DFT results

r2SCAN meta-GGA run on hexagonal zirconium disilicide (ZrSi2) (P6422, #181) finished: near-Fermi-level density of states (DOS, window half-width ≈ 0.2 eV) = 0.403 states/eV per atom
r2SCAN meta-GGA run on tetragonal AgCdSbO4 (I-4, #82) finished: lowest optical-branch frequency at the BZ center (negative for an imaginary mode) = 31.32 cm⁻¹